Calculated properties

Crystal; Space group; Functional; d_min(Ni–first shell) [angstrom]; Longest Ni–X distance (X = first-shell neighbor) [angstrom]
NbNi4Ga; #12; DFT-r2SCAN; 2.522; 2.737